| formula | case | theory | remark | result |
|---|---|---|---|---|
| alpha-cristobalite SiO<sub>2</sub>(101) with a surface Cl concentration of 4.9 atoms nm⁻² | reaction MoOCl4 → MoOCl3* + Cl* (opening one of the surface's Si-O bonds), simulation cell cross-section 1.63 nm² | r2SCAN+rVV10 | not checked against measurements | ΔE<sub>r</sub> for forming the adsorbed products from the non-interacting reactants 1.45 eV |
| bare TiN(100) | reaction MoO2(acac)2 → C10H13MoO6* + H* (by C-H scission, with the H going to the surface's N; MoO2(acac)2 = bis(acetylacetonato)dioxomolybdenum), 1.78 nm² cell, gas at 10 Pa | transition-state theory on rev-vdW-DF2//r2SCAN+rVV10 | this method missed its lab check on sticking probabilities; crowded by its periodic images; the adsorbed molecule has a nearly broken bond; with estimated vibrations | log10(k/s⁻¹) from the adsorbed state at 250 °C 2.2 |
| bare W(110) | H2O adsorbed on a full inhibitor layer of CF3COOH (bound by CF3COOH → C2OF3* + O* + ½ H2; 3.4 per nm²), 1.48 nm² cell | rev-vdW-DF2//r2SCAN+rVV10 | r2SCAN+rVV10 missed its lab check on layers' densities and losses | energy change on adsorption of the intact molecule (negative if bound) -0.78 eV |
| amorphous HfO<sub>2</sub> with 6.7 OH/nm² | (cyclopentadienyl)tris(dimethylamido)zirconium adsorbed on a full inhibitor layer of butanethiol (bound by BuSH + OH* → C4H9S* + H2O; 3.3 per nm²), simulation cell cross-section 1.19 nm² | r2SCAN+rVV10 | one patch of a glass that a learned potential made | nearest-neighbour distance from the molecule's Zr to inhibitor H 3.24 Å; Zr height of the precursor above the pristine layer's top heavy atom 0.9 Å; Bader charge of the adsorbate 0.01 e |
| Ru (0001), bare | H2O adsorbed on a full inhibitor layer of benzenethiol (bound by PhSH → C6H5S* + ½ H2; 1.9 per nm²), simulation cell cross-section 1.57 nm² | rev-vdW-DF2//r2SCAN+rVV10 | r2SCAN+rVV10 missed its lab check on layers' densities and losses | energy change on adsorption of the intact molecule (negative if bound) -0.33 eV |
| Cu (110), bare | RuO4 adsorbed, simulation cell cross-section 1.08 nm² | rev-vdW-DF2//r2SCAN+rVV10 | this method missed its lab check on desorption | energy change on adsorption of the intact molecule (negative if bound) -3.35 eV |
| amorphous WO3 with 4.1 OH per nm² (a model of tungsten's native oxide), carrying the product of O-H* + Ru(C6H6)(chd) → O-Ru(C6H6)(chd·H)* | reaction Ru(C6H6)(chd·H)* + H2 → RuH(C6H6)* + chd·H2, simulation cell cross-section 1.46 nm² | ωB97M-V//r2SCAN+rVV10 | not checked against measurements; one patch of a glass that a learned potential made | energy of the separated products relative to the separated reactants 0.00 eV |
| Mo (110), bare | reaction [C4H9S]* + InCp → C5H5* + [C4H9S]In (InCp = (cyclopentadienyl)indium) at a full inhibitor layer of butanethiol (bound by BuSH → C4H9S* + ½ H2; 5.9 per nm²), less one molecule per cell,, surface cell area 1.54 nm², p = 10 Pa | transition-state theory on optB88-vdW//r2SCAN+rVV10 | not checked against measurements; from a constrained structure, not a true saddle; with estimated vibrations | log10 of the net rate per site in s⁻¹ at 150 °C, ignoring competing reactions -18.0; log10 of the net rate per site in s⁻¹ at 250 °C, ignoring competing reactions -13.4; log10 of the net rate per site in s⁻¹ at 350 °C, ignoring competing reactions -10.3 |
| amorphous Si3N4 with 4.3 NH2 and 4.3 NH per nm² | tetrakis(dimethylamido)hafnium adsorbed on a full inhibitor layer of (3-aminopropyl)triethoxysilane (bound by APTES → SiC9H22NO3* + H*; 1.7 per nm²), less one molecule per cell,, 1.16 nm² cell | transition-state theory on ωB97M-V//r2SCAN+rVV10 | not checked against measurements; one patch of a glass that a learned potential made; the slab has a lower form; with estimated vibrations | log10 of the molecular desorption rate constant in s⁻¹ at 150 °C 10.2 |
| a-MoO<sub>3</sub> with 4.1 OH/nm² (Mo native oxide model) | reaction Ru(tmm)(CO)3 → Ru(tmm)(CO)2* + CO (Ru(tmm)(CO)3 = tricarbonyl(trimethylenemethane)ruthenium) at a full inhibitor layer of butylphosphonic acid (bound by BuPO3H2 + OH* → PC4H10O3* + H2O; 3.4 per nm²), simulation cell cross-section 1.46 nm² | r2SCAN+rVV10 | not checked against measurements; a structure isn't fully relaxed; one patch of a glass that a learned potential made | energy of the separated products relative to the separated reactants 1.37 eV |
| amorphous Al<sub>2</sub>O<sub>3</sub> with 7.2 OH/nm² | bis(acetylacetonato)dioxomolybdenum adsorbed on a full inhibitor layer of aniline (bound by aniline + OH* → C6H6N* + H2O; 4.5 per nm²), less one molecule per cell,, simulation cell cross-section 1.11 nm² | optB88-vdW//r2SCAN+rVV10 | not checked against measurements; crowded by its periodic images; one patch of a glass that a learned potential made; the slab has a lower form | energy change on adsorption of the intact molecule (negative if bound) -1.11 eV |